compound; space group; case; functional; result; experimental value
B27 titanium monosilicide; -; shear strain of +3.6% between the [100] and [010] directions; DFT-PBE; "density of states within about 0.2 eV of the Fermi level 0.318 states/eV per atom; energy relative to the unstrained cell 8.872 meV/atom; shear stress 5.281 GPa"; -
Ru7Co; Pmmm; (001)-plane biaxial strain: +1.6%; DFT-PBE; "lattice constant a 2.726 Å; lattice constant b 3.828 Å; lattice constant c 10.57 Å; density 11.54 g/cm³; mean distance to the nearest neighbour 2.603 Å; shortest distance from Co to its first shell of neighbours 2.579 Å"; -
MgZnO2; R3m; -2% biaxial strain in the (10-10) plane; PBE0@PBE; computed band gap 4.10 eV; Mg0.5Zn0.5O (alloy): band gap 4.5 eV (film)
Gd2Re2O7Br2; C2/m; -; PBE+U; "lattice constant a 16.09 Å; lattice constant b 3.859 Å; lattice constant c 6.710 Å; β of the conventional cell 114.2 °"; -